1. c-Si, germanium interstitial defect, charge +1, spin 1/2, about C3v symmetry, nucleus: Si with 4 Si at 2.35 to 2.38 Å, 5.09 Å from the atom with the most spin: PBEsol on HSE06 geometries (remark: this charge is never the stable one; probably depends on the cell's size) net spin on the atom (in its Voronoi cell) 0.023 electrons
2. GaInO4Zn in P2/m, aluminum-on-gallium substitution adjacent to a zinc antisite on the gallium site, Ga and Zn ordered in rows, charge 0, spin 1/2, about Cs symmetry, nucleus: Al with 5 O at 1.81 to 1.93 Å, part of the defect, 1.84 Å from the atom with the most spin: DFT-HSE06 (remark: the isotropic part lacks core polarization) isotropic ²⁷Al hyperfine coupling a -26.0 MHz, axial ²⁷Al hyperfine coupling b (A∥ = a + 2b) 1.00 MHz
3. amorphous SiO2 slab bearing 4.1 OH per square nanometer of surface, band of the antisymmetric C-H stretch of CH3 bonded to N (mixed with the antisymmetric C-H stretch of CH3 bonded to Si; the lower in wavenumber of 2 such; one mode per cell) at the reacting site before the step O-H* + O-SiMe2(NMe2)* → (O)2SiMe2* + HNMe2 (earlier: SiMe2(NMe2)2 binds at O-H and loses NMe2 as HNMe2), cell area 1.5 nm²: r2SCAN+rVV10 (remark: such values missed their lab check in r2SCAN+rVV10; one small patch, and a learned potential made the glass) harmonic wavenumber 3094 cm-1, anharmonic wavenumber (Morse estimate) 2967 cm-1, harmonic wavenumber with D in place of H 2290 cm-1
4. CH2C(O)CHCC(C)CC* + O* → CHC(O)CHCC(C)CC* + OH* on Ru(10-11): rev-vdW-DF2 (remark: not checked against measurements) reaction energy (each species adsorbed separately) 0.49 eV